With DFT-HSE06, we obtain for trigonal ordered Ba<sub>0.5</sub>Sr<sub>0.5</sub>TeO<sub>4</sub> (P-3m1) a cell volume per atom of 20.7 Å³ per atom.
Calculations on monoclinic ordered Al<sub>0.25</sub>In<sub>0.75</sub>P<sub>0.25</sub>Sb<sub>0.625</sub>As<sub>0.125</sub> (Cm) with DFT-r2SCAN yield a cell volume per atom of 30.3 Å³ per atom.
Calculations on YScTe4 (C2/m) with DFT-PBEsol yield a cell volume per atom of 27.4 Å³ per atom.
With DFT-r2SCAN, we obtain for CoNi (Pmma) (at 20 GPa) a cell volume per atom of 9.9 Å³ per atom.